compound & symmetry & system & method & remark & result \\
\hline
OH-terminated α-cristobalite SiO2(101), 4.9 single SiOH/nm² & - & reaction O-As(OEt)2* + Sb(SiMe3)3 → O-As(OEt)(Sb(SiMe3)2)* + SiMe3(OEt) (ligand swap with a co-reactant; following O-H* + As(OEt)3 → O-As(OEt)2* + EtOH; the grafted As is bonded to one O of the surface), surface supercell of 1.63 nm² & HSE06-D3(BJ)//r2SCAN+rVV10 & not checked against measurements & adsorption energy prior to reaction, negative for binding -1.08 eV; reaction energy ΔE, separated reactants → separated products -0.92 eV; reaction energy at the most stable site found, from separated reactants to separated products -1.00 eV; energy of the adsorbed products relative to the separated reactants, before desorption -1.40 eV; desorption energy of the gaseous product 0.48 eV \\
hexagonal La2O3 & P-3m1 & interstitial H next to interstitial O, charge -1, at a 6-fold site of O, C2h symmetry, local vibrational mode: the highest of 5, a bend or wag of H across its bonds to O and O & r2SCAN meta-GGA & the structure may be metastable in r2SCAN & change in harmonic wavenumber upon deuteration at the defect's H site -359.6 1/cm; harmonic frequency ratio r = ω(H)/ω(D) for deuterium substitution of the defect's hydrogen 1.389 \\